DFT results

We ran PBEsol on Hf2CuGe2 (C2/m, No. 12) and found that its E_form is -0.62 eV/atom.
We ran r2SCAN+SOC on a (10-10) slab of Hf3C2N (P-3m1, No. 164) (11.2 Å film) (remark: doubtful: it includes the strain energy of another functional's geometry) and found that its surface formation energy is 4.08 J/m^2.
When an As_N center (site 2 of 4) in In2AlN3 (R3, No. 146) (1 in 24) is calculated with r²SCAN, the energy of substitution is 2.83 eV.
When a (1 0 0) slab of CrRu2 (C2/m, No. 12) (18.5 Å film) is calculated with HSE06, the WF is 4.33 eV.
When a (10-10) slab of La4AsTe3 (R-3m, No. 166) (6.4 Å film) is calculated with PBEsol, the WF is 2.97 eV.
When a (1 0 1) slab of K2MnCl4Br2 (I4/mmm, No. 139) (5.7 Å film) is calculated with PBEsol, the maximum site-projected spin moment is 2.832 μ_B.
When an In_Sb⁰ center (site 2 of 2) in ordered InAs0.25Sb0.75 (I-42m, No. 121) (32-atom cell, from the pure elements) is calculated with LDA (remark: doubtful: it includes the strain energy of another functional's geometry), the defect formation energy is 0.95 eV.
We ran vdW-DF-C09 on a P_i⁰ center in Ti4P3 (I-43d, No. 220) (28-atom cell) and found that its DOS within ~0.4 eV of E_F is 0.667 states/eV per atom.
We ran SevenNet-l3i5 (machine-learned potential) on BeCd4Te5 (Imm2, No. 44) and found that its frequency of the lowest Γ-point optical mode (negative values denote imaginary frequencies) is 26.95 1/cm.
We ran SevenNet-0 (machine-learned potential) on ordered MgMo0.75W0.25N2 (Imm2, No. 44) and found that its G_Hill is 89.56 GPa, its modulus of elasticity (Hill average) is 243.4 GPa, its highest phonon frequency at q = 0 for the cell used in the calculation is 786.8 1/cm, its E_mix (ref. MgMoN2 and MgWN2, both P63/mmc) is -0.902 meV atom⁻¹, its Poisson's ratio (Voigt–Reuss–Hill average) is 0.359 and its longitudinal sound speed in the polycrystalline material is 7.542 km/s.
We ran BEEF-vdW on a (10-10) slab of ZrPo (P63/mmc, No. 194) (16.3 Å film) and found that its calculated energy band gap is 0.00 eV.
We ran HSE06 on a (1 1 0) slab of SrScCuSeTe2 (Cmcm, No. 63) (11.9 Å film) and found that its mean nearest-neighbor separation is 2.636 angstrom, its distance between the top and bottom atomic planes of the slab is 11.34 angstrom and its minimum interatomic distance is 2.369 angstrom.